* PtSe2Br6 (P-1): rev-vdW-DF2 (remark: doubtful) effective mass of electrons 0.47 m₀
* K₂NbBiO₆ (Fm3̄m): mBJ effective mass of electrons 0.25 m₀
* ordered Mg₀.₂Cd₀.₄Zn₀.₄S (R3m): DFT (r2SCAN) effective mass of electrons 0.20 m₀
* Rb₂HgSe (Fm3̄m): DFT (r2SCAN) effective mass of electrons 0.38 m₀
* MgBeSn₂As₄ (I4̄): hybrid DFT (HSE06) effective mass of electrons 0.10 m₀
* GaBNAs (P6̄m2): GLLB-SC effective mass of electrons 0.13 m₀
* Au₂SrSnCl₆ (R3̄): r2SCAN+D3(BJ) effective mass of electrons 0.66 m₀
* ordered Si₀.₂₅Ge₀.₇₅N (Pm): hybrid DFT (HSE06) effective mass of electrons 0.41 m₀
* ordered Mg₀.₂Cd₀.₈Te (R3m): DFT (PBEsol) effective mass of electrons 0.08 m₀
* RbNaPdC2 (P3m1): DFT (r2SCAN) effective mass of electrons 0.37 m₀
* BeCuGaSe₃ (Cm): DFT (PBEsol) effective mass of electrons 0.11 m₀
* CsBiSeTe (R3m): mBEEF effective mass of electrons 0.19 m₀
* Ba₃Ca₃SeS₅ (Cm): hybrid DFT (HSE06) (remark: doubtful) effective mass of electrons 0.42 m₀
* KCuC₂ (P4/mmm): DFT (PBEsol) effective mass of electrons 0.53 m₀
* Mg2Ge2P3Bi (C2): DFT (PBEsol) effective mass of electrons 0.15 m₀
* LiScTe₂ (P3m1): TM effective mass of electrons 0.71 m₀
* KVBr₅Cl (Imm2): DFT (PBEsol) (remark: doubtful) effective mass of electrons 1.38 m₀
* Sb₄O₄SeS (Pm): HSE06+D3(BJ) effective mass of electrons 0.68 m₀
* Mg₂PbGePAs₃ (P1): DFT (PBEsol) effective mass of electrons 0.05 m₀
* Na2CdZnF6 (Fm-3m): DFT (r2SCAN) effective mass of electrons 0.49 m₀
* K₂SnZn₂Te₄ (C2/m): PBEsol+U (remark: doubtful) effective mass of electrons 0.42 m₀
* ordered BeGeP₀.₅As₁.₅ (C2): r2SCAN+D3(BJ) effective mass of electrons 0.32 m₀
* PbCd₄S₃Se₂ (C2/m): DFT (PBEsol) (remark: doubtful: the gap is so narrow that the bands may be inverted) effective mass of electrons 0.24 m₀
* ScGaO₃ (R3̄c): HISS effective mass of electrons 1.37 m₀